Al₅AsSe₄ (#71); LDA; average volume per atom 18.9 A^3/atom
NiPt₇ (#225), substitutional cobalt on the nickel site (Co_Ni), 1/4 substitution; HSE06 (remark: doubtful: the cells may be in different spin or electronic states, so their differences needn't come from the stated change); substitution energy E_sub -2.50 eV
RhPd, (11-20) film, about 10 Å thick; r²SCAN; work function φ 4.78 eV
La2Ni4Sb2CN (C2/m); HSE06; theoretical band-gap energy 0.00 eV